Simulation summary

According to r2SCAN+U, GaFeNiMgO5 (Cm, No. 8) has a formation enthalpy of -1.93 eV atom⁻¹.